Simulation summary

the reaction Ru(EtCp)(dmpd)* → Ru(dmpd)* + (EtCp)* on Ru(0001) precovered with 5.0 H per nm² (1.59 nm² cell, dmpd: 2,4-dimethylpentadienyl) was studied in r2SCAN+rVV10//rev-vdW-DF2 (remark: the same calculation in rev-vdW-DF2 missed its lab check on clean surfaces' barriers; the search may have missed a lower arrangement of the layer; DFT didn't follow the whole path; the saddle is mainly another motion than the bond's breaking), where its forward activation barrier from the adsorbed reactant equals 1.07 eV.
Within r2SCAN+rVV10//rev-vdW-DF2, the dissociation step *C2H5 → *CH3 + *CH2 on the (111) facet of Mo (remark: the same calculation in rev-vdW-DF2 missed its lab check) is found to have a forward activation barrier from the adsorbed reactant of 1.17 eV.
Within RPBE//rev-vdW-DF2, the reaction Rh(chd)* → Rh* + chd* on Rh(111) (chd: 1,3-cyclohexadiene) (remark: DFT didn't follow the whole path) is found to have a forward activation barrier from the adsorbed reactant of 1.00 eV.